DFT results

formula  space group  system  theory  remark  result
diamond cubic Si  Fd-3m  Al on Si's site next to B on Si's site, net spin 1 μB at charge -1 and 0 μB at charge -2  HSE06 + one-dimensional multiphonon theory  the pair isn't bound at some charges; from an extrapolated curve; other routes probably dominate; such values missed their lab check badly, and real capture can be far faster  σp(T = 300 K) for direct multiphonon capture of a hole at a defect of charge -2 5.9e-15 cm²; σp(T = 150 K) for direct multiphonon capture of a hole at a defect of charge -2 4.6e-15 cm²; σp(T = 450 K) for direct multiphonon capture of a hole at a defect of charge -2 9.5e-15 cm²; hole trapping coefficient at 300 K via direct multiphonon emission, trap charge state -2 prior to capture 9.1e-08 cm³/s; Ea of the hole-capture cross-section σp(T) around 300 K (initial charge state q = -2) 0.02 eV
monoclinic HfO₂  -  V_O–Mg_Hf, 3-fold Hf-coordinated O site, mean distance 2.08 Å, total magnetic moment 0 μB for q = 0 and 1 μB for q = -1, metastable configuration for q = 0  HSE06 + one-dimensional multiphonon theory  from an extrapolated curve; such values missed their lab check badly, and real capture can be far faster  electron trapping cross-section at 300 K, direct multiphonon mechanism, trap charge 0 before capture 2.3e-15 cm²; electron trapping cross-section at 150 K, direct multiphonon mechanism, trap charge 0 before capture 3.5e-15 cm²; electron trapping cross-section at 450 K, direct multiphonon mechanism, trap charge 0 before capture 1.7e-15 cm²; electron capture coefficient Cn at 300 K by direct multiphonon capture, initial charge state 0 2.2e-08 cm³/s; Eσ for electron capture near 300 K, initial charge state q = 0 -0.02 eV
InGaZnO₄  P2/m, monoclinic  V_Zn–Al_Ga, cation-ordered structure, total magnetic moment 1 μB for q = +1 and 0 μB for q = 0  HSE06 + one-dimensional multiphonon theory  one charge is never the lowest (negative U); the carrier changes its orbital on the way; from an extrapolated curve; such values missed their lab check badly, and real capture can be far faster  σp(T = 300 K) for direct multiphonon capture of a hole at a defect of charge 0 9.9e-15 cm²; σp(T = 150 K) for direct multiphonon capture of a hole at a defect of charge 0 1.6e-14 cm²; σp(T = 450 K) for direct multiphonon capture of a hole at a defect of charge 0 6.9e-15 cm²; hole trapping coefficient at 300 K via direct multiphonon emission, trap charge state 0 prior to capture 8e-08 cm³/s; Ea of the hole-capture cross-section σp(T) around 300 K (initial charge state q = 0) -0.02 eV
β-Ga₂O₃  C2/m, monoclinic  V_O–Ti_Ga, Ga site: 6-fold O coordination, mean distance 2.00 Å, O site: 3-fold Ga coordination, mean distance 1.87 Å, net moment 1 μB (q = +2) and 0 μB (q = +1), metastable geometry for q = +2  DD-r2SCAN + one-dimensional multiphonon theory with HSE06 coupling  one charge is never the lowest (negative U); the pair isn't bound at some charges; other routes probably dominate; such values missed their lab check badly, and real capture can be far faster  electron trapping cross-section at 300 K, direct multiphonon mechanism, trap charge +2 before capture 7.5e-18 cm²